According to r2SCAN, Hf9W4Se in P63/mmc, No. 194 has an E_form of -0.27 eV/atom.
At the r2SCAN level, Mn3Pd12Bi in P4/mmm, No. 123 shows an E_form of -0.33 eV/atom.
According to r2SCAN, Zn7Ga3 in C2/m, No. 12 has an E_form of 0.06 eV/atom.
According to r2SCAN, Mn6CoRu5 in Immm has an E_form of -0.10 eV/atom.
According to r2SCAN, MoAlB4 in Immm, No. 71 has an E_form of -0.21 eV/atom.
At the r2SCAN level, Gd2Mo2C3 in C2/m, No. 12 shows an E_form of -0.38 eV/atom.
At the r2SCAN level, CuZnPdO4 in Imma, No. 74 shows an E_form of -0.91 eV/atom.
According to r2SCAN, Hf2ON2 in P1, No. 1 has an E_form of -2.46 eV/atom.